* InSbTe₃ (R3m), isolated sheet, layer count 3: RPBE+D3 (remark: doubtful) work function Φ 5.0 eV
* ZrMoTeO8 (P3m1): PBE+D3(BJ) volume per atom 17 A^3/atom
* HfPtSi₂ (Pmn2₁): DFT-PBEsol density of states within about 0.2 eV of the Fermi energy 0.289 states/eV per atom, Hill-averaged shear modulus GH 51.30 GPa, E_VRH 140.5 GPa
* Cu₂GeSe₄ (I4̄2m): DFT-PBE density of states within about 0.2 eV of the Fermi energy 0.731 states/eV per atom
* hcp hafnium (P6₃/mmc), substitutional Ta atom, site fraction 1/36: PET-OMAD-S (machine-learned potential) energy of substitution 0.5 eV
* AsIn₂P (Pm): DFT-PBEsol lattice parameter a 7.321 angstrom, lattice parameter b 4.232 angstrom, unit-cell parameter c 10.36 angstrom, ρ 5.207 g/cm3, nearest-neighbor distance averaged over all atoms 2.574 angstrom, lattice angle β of the conventional cell 90.06 °
* pyrite-type CdS₂, (001)-oriented surface, 6.3 Å thick film: DFT-PBEsol CBM depth below vacuum 4.0 eV
* arsenic triselenide (C2/m), isolated sheet, layer count 2: HSE06@PBE calculated bandgap 1.2 eV [lab value: bulk As2Se3 (amorphous): optical gap = 1.8 eV (300 K, optical absorption)]
* SeTe₃TiZr (Pm), Sb-on-Te substitution (site 3 of 6), Sb doping level: 16.7%: PBE+D3(BJ) density of states within about 0.4 eV of the Fermi energy 0.461 states/eV per atom
* Al₂SeTe (R3m), isolated sheet, layer count 2: PBE+D3(BJ) (remark: doubtful) CBM depth below vacuum 4.0 eV
* Bi₂MnSe₄ (P1̄), neutral Bi-on-Mn antisite (site 1 of 2), 28-atom supercell: DFT-PBEsol (remark: not the ground state) average outward breathing displacement of the defect's nearest neighbours 0.213 angstrom, maximum host-atom displacement 0.300 angstrom
* AuSb2 (Pa-3), (001) surface, 6.7 Å film: DFT-PBEsol nearest-neighbor distance averaged over all atoms 2.711 angstrom, vertical distance between the film's topmost and bottommost nuclei 4.917 angstrom, smallest interatomic separation 2.708 angstrom
* CdMgS₄Zn₂ (R3m), (112̄0)-oriented surface, 7.8 Å thick film: vdW-DF-cx CBM depth below vacuum 3.4 eV
* InAlO3 (R32): DFT-r2SCAN volume per atom 11 A^3/atom
* SSeZn₂ (P3m1): DFT-PBE lattice parameter a 3.948 angstrom, unit-cell parameter c 6.484 angstrom, ρ 4.587 g/cm3, nearest-neighbor distance averaged over all atoms 2.391 angstrom, smallest interatomic separation 2.360 angstrom
* h-BN-type magnesium oxide, (112̄0)-oriented surface, 7.0 Å thick film: LAK VBM depth below vacuum 5.7 eV [lab value: MgO (Fm-3m): ionisation energy = 6.7 eV (MIES)]